| Formula | Symmetry | Case | Functional | Result |
|---|---|---|---|---|
| SnGe3Te4 | R-3m, #166 | biaxially strained by +1.6% in the (10-10) plane | PET-OMat-S (machine-learned potential) | energy relative to the unstrained cell 3.434 meV/atom; mean in-plane stress, positive in tension 1.157 GPa |
| Pb2Se2VO8Cl | P2_1, #4 | +1.5% [010]/[100] shear strain | r²SCAN | energy relative to the unstrained cell 0.362 meV/atom; shear stress 0.466 GPa |